We ran the Bethe-Salpeter equation for an X-ray absorption spectrum (on r2SCAN's bands) on KBOF3 (space group #2) and found that its σ_abs at the first O K-edge XAS peak (BSE) is 5.82 Mb.

We ran r2SCAN meta-GGA on Be2(BO3)(OH) (space group Pbca) and found that its low-frequency dielectric constant is 5.

We ran AMSET without the carriers' screening of phonons (r2SCAN's bands fitted to HSE06's, with spin-orbit coupling) on Li6LaSb3 (space group R-3m) (temperature: 900, bands: hse06, carriers: electrons, doping: 19) and found that its μe (AMSET, 900 K) is 19 cm2/V·s, its electron mobility μe at 900 K along the second-highest-mobility axis (AMSET) is 24 cm2/V·s, its relative contribution of polar optical phonons to electron scattering in the pure crystal at 900 K is 95 %, its polar optical phonon scattering rate of electrons in the pure crystal at 900 K is 212.8 per ps, its electron drift mobility μ computed using AMSET at a carrier density of 10¹⁹ cm⁻³ and 900 K is 19 cm2/V·s and its electron conductivity σn at 900 K (10¹⁹ electrons/cm³, AMSET) is 68 S/cm.

When Li2Ni19Si6O32 (space group #12) is calculated with r2SCAN meta-GGA, the volume is 9 Å^3/atom.

We ran phonons at Γ and the response to a field (r2SCAN+rVV10) on Sc3Au3Sb4 (space group #220) (temperature: 600, bands: hse06, carriers: holes, doping: 19) and found that its static dielectric constant εs (AMSET input) is 38.7 and its effective POP energy is 18 meV.

We ran r2SCAN+U on Cu2MgO4 (space group P2/m) and found that its calculated density is 4.12 g/cm³ and its energy above the lowest-energy combination of other phases is 173 meV/atom.

We ran Boltzmann equation in PET-MAD, on a structure that the potential relaxed and DFT didn't on CaHg2As2 (space group #141) (temperature: 300) and found that its average κL at 300 K (MLIP, BTE) is 1.17 W m⁻¹ K⁻¹, its lattice thermal conductivity along the most conductive direction at 300 K from the Boltzmann transport equation with a machine-learned potential is 1.34 W m⁻¹ K⁻¹, its lattice thermal conductivity along the least conductive direction at 300 K (BTE, machine-learned potential) is 0.85 W m⁻¹ K⁻¹, its κph anisotropy ratio (max/min, 300 K, MLFF + BTE) is 1.58, its average lattice thermal conductivity without isotope scattering at 300 K from the Boltzmann transport equation with a machine-learned interatomic potential is 1.18 W m⁻¹ K⁻¹ and its mean frequency-normalised phonon linewidth at 300 K from MLIP-based Boltzmann transport is 5.13 %.

When orthorhombic AgSCN is calculated with r2SCAN meta-GGA, the calculated density is 3.41 g/cm³, the energy above the lowest-energy combination of other phases is 276 meV/atom and the cohesion energy is 4.34 eV/atom. As measured, AgSCN (C2/c) has a density of 3.746 g/cm³.

When ScCo2B2 (space group #44) is calculated with r2SCAN meta-GGA, the ω_max(Γ) without LO-TO splitting is 907 cm-1, the frequency of the lowest-lying optical mode is 187 cm-1 and the root-mean-square vibrational frequency is 404 cm-1.

When RbSn3Sb3 (space group Pnma) (temperature: 900, bands: hse06, carriers: electrons, doping: 19) is calculated with AMSET without the carriers' screening of phonons (r2SCAN's bands fitted to HSE06's, with spin-orbit coupling), the relative contribution of polar optical phonons to electron scattering in the pure crystal at 900 K is 79 %, the polar optical phonon scattering rate of electrons in the pure crystal at 900 K is 102.2 per ps and the n-type Seebeck coefficient S (10¹⁹ cm⁻³, 900 K, AMSET) is -453 uV/K.

When BAsO3 (space group #19) is calculated with HSE06+D3, the net magnetization is 0.0 μ_B/atom.

We ran r2SCAN meta-GGA on CaY2O4 (space group #227) and found that its compression modulus is 120 GPa.

We ran r2SCAN, from the optical spectrum on Na4CaPd (space group #63) and found that its free-carrier plasma energy is 4.19 eV.

We ran r2SCAN meta-GGA on Sc2Se3 (space group Fddd) and found that its theoretical bandgap is 1.0 eV. In the lab, it shows a band gap of 2.13 eV.

When Cu6Sc3In2AlO12 (space group #162) (temperature: 300, grain: 50) is calculated with Boltzmann equation in PET-MAD, on a structure that the potential relaxed and DFT didn't, the coherence fraction κC/κL at 300 K (MLIP, BTE) is 4.84 %, the 4ph share of the total scattering rate of heat-carrying phonons at 300 K (phonon BTE with an ML potential) is 12.4 %, the thermal-conductivity-weighted median phonon mean free path at 300 K from the BTE with a machine-learning interatomic potential is 104.9 nm, the 300 K lattice thermal conductivity (LTC) along a from the Peierls–Boltzmann equation using a machine-learned potential is 14.45 W m⁻¹ K⁻¹, the lattice thermal conductivity κb at 300 K from BTE calculations with an ML potential is 14.45 W m⁻¹ K⁻¹ and the phonon thermal conductivity along the c axis at 300 K from the BTE with an ML potential is 12.67 W m⁻¹ K⁻¹.

We ran r2SCAN meta-GGA on Ta3Co20B6 (space group #225) and found that its volume is 10 Å^3/atom.

We ran r2SCAN+D4 on Zr3Te2 (space group #139) and found that its G is 34 GPa and its modulus of elasticity is 82 GPa.

When 3R-TaS2 is calculated with rev-vdW-DF2, the theoretical bandgap is 0.0 eV.

We ran r2SCAN, with PBEsol+U's ε∞ on ScNb3O6 (space group #148) and found that its highest zone-centre vibrational frequency including the LO shift is 766 cm-1.

We ran r2SCAN meta-GGA on Dy2PCl2 (space group #164) and found that its photon-energy span of the optically clear window above the lowest-lying plasmon mode is 0.59 eV, its hyperbolic bandwidth is 1.46 eV, its metric chroma (C*) is 21, its L* is 47, its a* value is -5 and its CIE b* is -21.

We ran r2SCAN meta-GGA on NaHgCdInTe4 (space group I-4) and found that its net magnetization is 0.0 μ_B/atom.

We ran Boltzmann equation in r2SCAN on Al4Si3O12 (space group #62) and found that its ratio of coherence conductivity κc to total lattice thermal conductivity κL at 300 K (BTE with the r2SCAN functional) is 16.59 %, its max/min LTC anisotropy at 300 K (DFT-r2SCAN + BTE) is 1.66, its minimum over directions of the r2SCAN lattice thermal conductivity (LTC) at 300 K is 4.30 W m⁻¹ K⁻¹, its r2SCAN BTE mode-averaged phonon linewidth normalized by frequency at 300 K is 1.43 % and its Tr(κL)/3 at 300 K from DFT (r2SCAN) and the Boltzmann transport equation is 5.53 W m⁻¹ K⁻¹.

We ran r2SCAN meta-GGA on a (100)-oriented surface of CoAsTe (space group #198) (without spin polarization) and found that its γ_surf is 0.8 J/m2.

We ran r2SCAN+rVV10 on a (100)-oriented surface of GeSiH3 (space group #12) and found that its γ_surf is 0.1 J/m2.